Computed values

optB88-vdW//rev-vdW-DF2 gives the reaction RuCp2(g) + Al(CH3)3(g) + 1.265 H2(g) → RuAl(s) + 37/17 CpH(g) + 36/17 CH4(g) (remark: this method missed its lab check, putting depositions too far uphill) a ΔEel for the reaction of -2.10 eV, a reaction Gibbs energy at 200 °C with all gaseous species at partial pressures of 1 bar of -2.48 eV, a reaction Gibbs energy at 300 °C with all gaseous species at partial pressures of 1 bar of -2.59 eV and a reaction Gibbs energy at 400 °C with all gaseous species at partial pressures of 1 bar of -2.70 eV. PBEsol (partly with r2SCAN force constants) + T-matrix and Boltzmann transport gives N at an interstitial site in cubic BAs (N_defect = 1e20 cm^-3, charge state +1, free-carrier scattering omitted) (remark: the same calculation in r2SCAN missed its lab check on dopants that give free carriers; from a small supercell, whose images affect the defect strongly; rough, as an atom is too loosely held to be harmonic; rough, as its distortion may be an artifact of one k-point) a κL (300 K, boundary MFP 20 nm) of 17.9 W/(m·K), a κL (300 K, boundary MFP 100 nm) of 44.8 W/(m·K) and a κL (300 K, boundary MFP 1000 nm) of 79.3 W/(m·K). LDA gives Sc-doped wurtzite GaN with Sc on 33.3% of cation sites ((0001) film, in-plane biaxial strain +1%, a single quasi-random Ga₃₂Sc₁₆N₄₈ configuration, best (lowest) unconstrained path found for reversing P in 48 f.u.) (remark: not checked against measurements) an energy barrier to polarisation reversal, ΔEb of 78.7 meV per formula unit. rev-vdW-DF2 with spin-orbit coupling predicts that monolayer WS₂ on monolayer MoS₂ at 0° twist with AbA CaC stacking (stacking order: bottom → top, anions: uppercase, lattices: strained to match, doping: symmetric dual gate, carrier temperature: 300 K, geometry: fixed) (remark: not checked against measurements) has a ΔFel relative to AbA BcB stacking (nh = 3×10¹³ cm⁻²) of -0.85 meV per unit cell, a ΔFel relative to AbA BcB stacking (nh = 1×10¹³ cm⁻²) of -1.01 meV per unit cell, a ΔFel relative to AbA BcB stacking (nh = 0.3×10¹³ cm⁻²) of -1.07 meV per unit cell, an electronic free energy relative to AbA BcB stacking with no carriers of -1.09 meV per unit cell, a Fel − Fel(AbA BcB) at 0.3×10¹³ electrons per cm² of -0.98 meV per unit cell and a Fel − Fel(AbA BcB) at 1×10¹³ electrons per cm² of -0.79 meV per unit cell. HSE06 ΔSCF on r2SCAN+rVV10 geometries gives an F atom (bonded to C; one of 2 alike) of intact adsorbed CHF3 on hydroxylated monoclinic HfO2(-111), with 2.3 terminal OH and 2.3 bridging OH per nm² (coverage 0.76 per nm²) (remark: its lab check passed, but had no case like this) a BE(F 1s) relative to E_vac of the surface prior to adsorption (single-line experimental calibration) of 693.73 eV. HSE06 on r2SCAN+rVV10 geometries predicts that tetragonal P42/nmc ZrO₂ with Ba substituting 3.12% of the cation sites and charge-compensating vacancies on 1.56% of the O sites (zero stress, one Zr₃₁BaO₆₃ special quasirandom structure (SQS)) (remark: the same calculation in r2SCAN+rVV10 missed its lab check) has a relative energy with respect to the ferroelectric Pca2_1 phase of 29.1 meV per formula unit. r2SCAN+rVV10 predicts that one Ar atom in amorphous HfSiO4 (at one cell's bottleneck, in a ring of 3 Hf, 4 Si and 7 O atoms, centred 1.96 Å from the nearest atom of the undisturbed glass, closest contact Ar to O 2.47 Å) (remark: a learned potential made the glass; bonds of the glass change) has a hop distance over the barrier of 3.3 Å, a largest net atomic displacement in the glass network on barrier crossing of 1.0 Å, a single-jump Ea from the less stable side (coarser settings) of 0.37 eV and an ETS − E(deeper site) for that single hop at coarser settings of 1.02 eV. optB88-vdW//rev-vdW-DF2 predicts that bond scission in Al(C₂H₅)₃* to give Al(C₂H₅)₂* and C₂H₅* on the Al₃Sc(111) slab terminated by Al and Sc and precovered with scandium at 10.3 atoms/nm² (supercell area of 1.16 nm²) (remark: the same calculation in rev-vdW-DF2 missed its lab check on clean surfaces' barriers; the surface itself rearranges; the saddle has no imaginary mode on a rigid slab; the program warned about an electronic state) has an activation barrier relative to the adsorbed reactant of 0.64 eV. CCSD(T)//PBE0-D3(BJ) predicts that the gas-phase reaction SiCl(OH)3 → SiCl(OH)2 + OH (remark: not checked against measurements) has a bond dissociation enthalpy at 298 K of 565.6 kJ/mol. ωB97M-V/SMD//B3LYP-D4 with no outer waters gives the [MoF(OH)₅]²⁻ dianion in the aqueous phase (octahedral coordination, spin triplet) a HOMO energy of -7.385 eV, a LUMO energy level (E_LUMO, potentially a diffuse state) of 0.840 eV, an implicit solvation energy of -926.8 kJ/mol and a dipole moment about the center of mass of 4.87 D. RPBE ΔSCF on r2SCAN+rVV10 geometries gives a C atom (bonded to H, 2 C and Pt; one of 2 alike) of intact adsorbed Pt(MeCp)Me3 on bare Ru(0001) (coverage 0.99 per nm²) (remark: its lab check passed, but had no case like this; partly dissociated, with a bond stretched by over 18%; at best metastable, as a reacted form is lower) an EB(C 1s) (EF = 0, calibrated to one experimental line) of 284.23 eV. PBEsol + non-self-consistent spin-orbit coupling on rescaled r2SCAN geometries gives a free-standing 1.77 nm thick (111) film of RuSi [Pm-3m] (21 atomic layers, both faces Si-terminated, 300 K, current along [10-1]) (remark: not checked against measurements) a ballistic conductance divided by width (Gb/W) of 9.22 G₀/nm, a Sharvin conductance per unit area of 0.405 ×10¹⁵ S/m², a bulk-normalized ballistic conductance per area of 0.940 and a CRTA conductivity divided by the bulk value at identical τ of 0.692. r²SCAN predicts that Os on Al's site in Os2Al3 [I4/mmm] (the 4e Al site) (remark: it's magnetic in only some functionals) has a relaxation volume in a 245-site supercell of 2.7 Å³, a distance from the point-defect atom to the closest osmium atom of 2.55 Å, a displacement of the Os defect atom from its site center of 0.10 Å, a Bader charge of the Os defect atom of -0.74 e and a local magnetic moment of the Os defect atom, positive when parallel to the cell's total moment of 0.72 μ_B. r2SCAN+rVV10 gives the etch step Br2(g) → Br (on 1 Ge) + Br (on 1 Si) (Br2 breaking its Br-Br bond) on bare Si0.5Ge0.5(100), with buckled dimers (p(2×2)) (cell area 1.22 nm²) (remark: one random arrangement of the alloy) a zero-point energy correction to the reaction energy relative to the separated reactants of 0.04 eV. HSE06 on r2SCAN geometries gives an O atom (bonded to 2 In and 1 Ga; 3.20 Å from the defect) at an O vacancy (charge 0; the missing O was bonded to 1 In and 3 Ga; nearest metals In at 1.5 Å, Ga at 1.6 Å, Ga at 2.7 Å, Ga at 2.7 Å and Ga at 3.1 Å) in amorphous In-Ga oxide (In:Ga = 1:1) (remark: such values missed their lab check; a learned potential made the glass; includes a lasting rearrangement of the glass) a ¹⁷O QCC (C_Q) of 6.32 MHz. r²SCAN gives Ru substituting for Si at the (110) twin boundary in MnP-type NiSi (substituting for Si 0.2 Å from the boundary plane, one solute atom per 0.68 nm²) (remark: not checked against measurements; the solute relaxes over 1 Å off that site) an E_seg relative to a substitutional site in bulk NiSi (negative if bound) of -0.82 eV. transition-state theory on r2SCAN+rVV10 predicts that the reaction H2 → H* + H* on clean TiC(100) surface (in-plane cell area 1.21 nm², pressure of the gas 10 Pa) (remark: this method missed its lab check on barriers; the product can fall back, so it assumes a further step that takes 1 s) has a log10 of the net rate per site in s⁻¹ at 150 °C, for this reaction in the absence of competing ones of -4.6, a log10 of the net rate per site in s⁻¹ at 250 °C, for this reaction in the absence of competing ones of -3.2, a log10 of the net rate per site in s⁻¹ at 350 °C, for this reaction in the absence of competing ones of -2.4 and a log10 of the net rate per site in s⁻¹ at 450 °C, for this reaction in the absence of competing ones of -2.5. rev-vdW-DF2 predicts that the elementary step NH* → H* + N* on NH/Mo(110) (12.5 NH nm⁻² preadsorbed) (supercell area of 1.12 nm²) (remark: this method missed its lab check on clean surfaces' barriers) has a reverse barrier height, Eb,rev, from products at infinite separation on the surface of 1.56 eV and a TS energy shift, covered minus clean surface, gas-referenced of 1.08 eV. r²SCAN gives a Zn atom (bonded to 4 O; 3.57 Å from the defect) at interstitial H (charge -1; as H on metal; nearest metals In at 1.8 Å, In at 2.3 Å, In at 2.4 Å, Zn at 2.7 Å and In at 3.4 Å) in amorphous In-Ga-Zn oxide (In:Ga:Zn = 5:1:3) (remark: such values missed their lab check; a learned potential made the glass; usually not the lowest form at this charge; includes a lasting rearrangement of the glass) a ⁶⁷Zn quadrupole coupling C_Q (eQV_zz/h) of 19.8 MHz and an asymmetry parameter of the nuclear quadrupole interaction of 0.52. DD-r2SCAN gives Li incorporated on the Ga sublattice in GaN (μ_tot(q = +1) = 3 μB, μ_tot(q = 0) = 2 μB) (remark: the same atoms are lower as another defect; the spin is unsure; from an extrapolated curve; such values missed their lab check) a Franck–Condon shift dFC in charge state +1, from the geometry of charge state 0 of 0.58 eV and a Huang–Rhys factor for lattice relaxation after the charge-state change 0 → +1, evaluated in charge state +1 of 14. HSE06 on r2SCAN geometries predicts that an O atom (bonded to 3 In and 1 Ga at 2.11 to 2.32 Å) in amorphous oxide with a metal composition of In:Ga:Zn = 3:1:2 (pristine, quenched model 4) (remark: such values missed their lab check; a learned potential made the glass) has a ¹⁷O QCC (C_Q) of 2.34 MHz. r2SCAN+rVV10 predicts that the reaction O-H* + MoO2Cl2 → O-MoO2Cl* + HCl at a full inhibitor layer of methanesulfonic acid (bound by MeSO3H + OH* → CH3SO3* + H2O; 3.6 per nm²), less one molecule per cell, on amorphous Al₂O₃ with 7.2 OH/nm² (surface cell area 1.11 nm²) (remark: one patch of a glass that a learned potential made; the slab has a lower form) has a d(H–Cl) of the reacting pair at the TS of 1.52 Å, a d(Mo–O) of the reacting pair at the TS of 1.97 Å, a d(O–H) of the reacting pair at the TS of 1.22 Å and a d(Mo–Cl) of the reacting pair at the TS of 3.01 Å. CCSD(T)//ωB97X-D3(BJ) gives gaseous Ru(CO) (name: carbonylruthenium) (remark: not checked against measurements) a vertical ionization energy of 7.70 eV, an adiabatic ionization potential of 7.53 eV and a VEA of 1.21 eV. ωB97M-V/SMD//B3LYP-D4 with 12 explicit outer waters gives the proton dissociation step [AlCl(H₂O)₅]^2+ <=> [AlCl(OH)(H₂O)₄]^+ + H^+ in water (remark: this method missed its lab check; the method's mean absolute error on like measurements is 1.6 log units) a pKa (25 °C) of 4.6 and a standard reaction Gibbs energy at 25 °C of 26.5 kJ/mol.